Within PBEsol, Sr6SnGeO2 (Fm-3m) (remark: doubtful: the cell and its end members may not have kept one structure) is found to have an energy of mixing from Sr3SnO and Sr3GeO in the Pm-3m structure of 3.108 meV/atom.